DFT results

CCSD(T)//ωB97X-D3(BJ) gives dissociative electron attachment to gas-phase RhF(CO)₃ yielding Rh(CO)₃⁻ + F (remark: not checked against measurements) an E_th (thermochemical, 0 K) of 1.98 eV.

PBE0-D3(BJ)//ωB97X-D3(BJ) predicts that dissociative ionization of gas-phase SiFBr by electron impact to give SiF⁺ + Br + 2e⁻ (remark: not checked against measurements) has an E_th (thermochemical, 0 K) of 11.44 eV.

r2SCAN-D4//ωB97X-D3(BJ) predicts that dissociative electron attachment to gas-phase GeH(GeH₃) yielding H⁻ and Ge(GeH₃) (remark: not checked against measurements) has an E_th (thermochemical, 0 K) of 2.14 eV.

r2SCAN-D4//ωB97X-D3(BJ) predicts that the gas-phase dissociative electron attachment e⁻ + SiMe3(SH) → SiMe3 + SH⁻ (remark: not checked against measurements) has an E_th (thermochemical, 0 K) of 1.67 eV.

ωB97M-V//ωB97X-D3(BJ) gives the gas-phase ion-pair formation e⁻ + MgH(iPr) → MgH⁻ + iPr⁺ + e⁻ (remark: not checked against measurements) an E_th (thermochemical, 0 K) of 8.62 eV.

B2GP-PLYP-D3(BJ)//ωB97X-D3(BJ) predicts that electron-impact ion-pair formation from gas-phase CF₃CN giving CF₂CN⁺ and F⁻ (parent molecule: trifluoroacetonitrile) (remark: not checked against measurements) has an E_th (thermochemical, 0 K) of 11.04 eV.

CCSD(T)//ωB97X-D3(BJ) predicts that the gas-phase dissociative ionization e⁻ + SrH2 → SrH⁺ + H + 2 e⁻ (remark: not checked against measurements) has an E_th (thermochemical, 0 K) of 7.66 eV.

PBE0-D3(BJ)//ωB97X-D3(BJ) predicts that the gas-phase dissociative electron attachment e⁻ + GeHBr3 → GeHBr2⁻ + Br (remark: not checked against measurements) has an E_th (thermochemical, 0 K) of 0.22 eV.

r2SCAN-D4//ωB97X-D3(BJ) predicts that dissociative electron attachment to gas-phase SiH₂Cl yielding SiH₂⁻ + Cl (remark: not checked against measurements) has an E_th (thermochemical, 0 K) of 2.67 eV.

r2SCAN-D4//ωB97X-D3(BJ) predicts that the gas-phase dissociative ionization e⁻ + AlCl(NEtMe) → AlCl + NEtMe⁺ (rearranged) + 2 e⁻ (remark: not checked against measurements) has an E_th (thermochemical, 0 K) of 7.37 eV.

r2SCAN-D4//ωB97X-D3(BJ) gives the gas-phase dissociative ionization e⁻ + AlH(NMe2) → Al(NMe2)⁺ + H + 2 e⁻ (remark: not checked against measurements) an E_th (thermochemical, 0 K) of 9.70 eV.

B2GP-PLYP-D3(BJ)//ωB97X-D3(BJ) predicts that electron-impact ion-pair formation from gas-phase CoH₂Cl giving rearranged CoH₂⁺ and Cl⁻ (remark: not checked against measurements; a ground state's spin is unsure; a species has a lower, rearranged form) has an E_th (thermochemical, 0 K) of 6.05 eV.

ωB97M-V//ωB97X-D3(BJ) gives the gas-phase dissociative electron attachment e⁻ + HfEtCl3 → HfEtCl2 + Cl⁻ (remark: not checked against measurements) an E_th (thermochemical, 0 K) of 1.87 eV.

B2GP-PLYP-D3(BJ)//ωB97X-D3(BJ) gives the electron-impact fragmentation of GeH₂(SiH₃) gas into the anion GeH₂⁻ and the cation SiH₃⁺ (remark: not checked against measurements) an E_th (thermochemical, 0 K) of 9.11 eV.

B2GP-PLYP-D3(BJ)//ωB97X-D3(BJ) gives the gas-phase dissociative ionization e⁻ + GaH2Ph → GaHPh⁺ + H + 2 e⁻ (remark: not checked against measurements) an E_th (thermochemical, 0 K) of 9.60 eV.

B2GP-PLYP-D3(BJ)//ωB97X-D3(BJ) gives the reaction InH(NH₂)(g) + e⁻ → InH(g) + NH₂⁺(g) + 2e⁻ (remark: not checked against measurements) an E_th (thermochemical, 0 K) of 12.69 eV.

CCSD(T)//ωB97X-D3(BJ) gives the gas-phase dissociative ionization e⁻ + PO2I → POI⁺ + O + 2 e⁻ (remark: not checked against measurements) an E_th (thermochemical, 0 K) of 14.63 eV.

r2SCAN-D4//ωB97X-D3(BJ) gives the reaction Rh(CO)(PH₃)(g) + e⁻ → Rh(CO)(g) + PH₃⁺(g) + 2e⁻ (remark: not checked against measurements) an E_th (thermochemical, 0 K) of 11.18 eV.

ωB97M-V//ωB97X-D3(BJ) gives electron-impact ion-pair formation from gas-phase Si₃H₈ giving SiH(SiH₃)₂⁺ and H⁻ (remark: not checked against measurements) an E_th (thermochemical, 0 K) of 10.18 eV.

CCSD(T)//ωB97X-D3(BJ) predicts that dissociative electron attachment to gas-phase TaCl₄I yielding TaCl₃I⁻ + Cl (remark: not checked against measurements) has an E_th (thermochemical, 0 K) of 1.54 eV.

ωB97M-V//ωB97X-D3(BJ) gives the gas-phase ion-pair formation e⁻ + Nb(NtBu)Cl → Nb(NtBu)⁺ + Cl⁻ + e⁻ (remark: not checked against measurements) an E_th (thermochemical, 0 K) of 7.47 eV.

ωB97M-V//ωB97X-D3(BJ) predicts that the gas-phase dissociative ionization e⁻ + Mo(NtBu)(NMe2) → Mo(NtBu)⁺ + NMe2 + 2 e⁻ (remark: not checked against measurements) has an E_th (thermochemical, 0 K) of 9.44 eV.

ωB97M-V//ωB97X-D3(BJ) predicts that the gas-phase dissociative electron attachment e⁻ + InH(NEt2) → In(NEt2) + H⁻ (remark: not checked against measurements) has an E_th (thermochemical, 0 K) of 0.30 eV.

r2SCAN-D4//ωB97X-D3(BJ) predicts that the process e⁻ + MoO₂Cl(OH) → MoO₂Cl⁻ + OH (DEA, gas phase) (remark: not checked against measurements; a ground state's spin is unsure) has an E_th (thermochemical, 0 K) of 2.34 eV.

B2GP-PLYP-D3(BJ)//ωB97X-D3(BJ) gives the gas-phase dissociative ionization e⁻ + RhCp(CO)(py) → RhCp(CO) + pyridine⁺ + 2 e⁻ (py: pyridine) (remark: not checked against measurements; a ground state's spin is unsure) an E_th (thermochemical, 0 K) of 10.78 eV.

PBE0-D3(BJ)//ωB97X-D3(BJ) predicts that the gas-phase dissociative electron attachment e⁻ + SnCl3(OiPr) → SnCl3⁻ + OiPr (remark: not checked against measurements) has an E_th (thermochemical, 0 K) of -1.03 eV.

CCSD(T)//ωB97X-D3(BJ) gives the gas-phase dissociative electron attachment e⁻ + Si(allyl)Me3 → SiMe3 + allyl⁻ (remark: not checked against measurements) an E_th (thermochemical, 0 K) of 2.83 eV.

B2GP-PLYP-D3(BJ)//ωB97X-D3(BJ) predicts that the gas-phase dissociative electron attachment e⁻ + ZrCpMe → ZrCp + CH3⁻ (remark: not checked against measurements; a ground state's spin is unsure) has an E_th (thermochemical, 0 K) of 3.20 eV.

ωB97M-V//ωB97X-D3(BJ) gives dissociative electron attachment to gas-phase CHFBr yielding CFBr⁻ + H (remark: not checked against measurements) an E_th (thermochemical, 0 K) of 1.94 eV.

r2SCAN-D4//ωB97X-D3(BJ) gives the gas-phase dissociative electron attachment e⁻ + Rh(allyl)(CO) → Rh(CO) + allyl⁻ (remark: not checked against measurements) an E_th (thermochemical, 0 K) of 2.58 eV.

PBE0-D3(BJ)//ωB97X-D3(BJ) gives the gas-phase electron-impact dissociative ionization TeF₅ + e⁻ → F⁺ + TeF₄ + 2e⁻ (remark: not checked against measurements) an E_th (thermochemical, 0 K) of 19.14 eV.

CCSD(T)//ωB97X-D3(BJ) gives the gas-phase ion-pair formation e⁻ + SiHMe2Cl → SiHMeCl⁺ + CH3⁻ + e⁻ (remark: not checked against measurements) an E_th (thermochemical, 0 K) of 11.12 eV.